[r2SCAN on HSE06 geometries] baddeleyite-type HfO₂, N_O, charge 0, spin 1/2, on the O site with 3 Hf at a mean 2.08 Å, about C1 symmetry, nucleus: Hf with 6 O at 2.04 to 2.23 Å and 1 N at 2.10 Å, 2.1 Å from the atom with the most spin (remark: this charge is never the stable one): ∫(ρ↑ − ρ↓) dV over the atom's Voronoi cell = -0.004 electrons
[HSE06] diamond cubic Si (Fd-3m), B on Si's site next to interstitial Co, charge 0, spin 1, about C3v symmetry, nucleus: Si with 4 Si at 2.35 to 2.37 Å, 4.4 Å from the atom with the most spin, mean of 6 alike: ∫(ρ↑ − ρ↓) dV over the atom's Voronoi cell = 0.005 electrons, s contribution to the site's PAW-sphere spin magnetisation = 0.001 electrons, integrated p spin density inside the atomic PAW sphere = 0.002 electrons